{"formula": "monoclinic zirconia", "sg": "P2_1/c", "case": "N at an interstitial site, charge +2, spin 1/2, about C1 symmetry, nucleus: Zr with 7 O at 2.04 to 2.46 Å, 3.3 Å from the atom with the most spin", "xc": "HSE06", "remark": "the isotropic part is numerically unsure by about 3 MHz; the isotropic part lacks core polarization", "isotropic ⁹¹Zr hyperfine coupling a [MHz]": -7.00}